Computed values

compound; symmetry; system; theory; remark; formation energy ΔEf with the Fermi level at the center of the bandgap [eV]
LiZn(CO3)(OH); Pmn21; Li vacancy, in the growth that favours it most; r2SCAN with HSE06 band edges; further charges may be stable; 0.60